Computed values

ordered BSi6.5Sn7.5 (P1, #1) (middle pair) was studied in DFT-PBEsol (remark: doubtful: it includes the strain energy of another functional's geometry), where its pair interaction energy (negative = attractive) equals 0.048 eV.